Calculated properties

When CaAg6Ge2 [P4/mmm] (+2% biaxial strain in the (001) plane) is calculated with HSE12s, the theoretical Eg is 0.00 eV. We ran HSE06 hybrid DFT on monoclinic BeCd₃S₂Te₂ [Pm] (+1.5% biaxial strain parallel to (001)) and found that its theoretical Eg is 1.29 eV.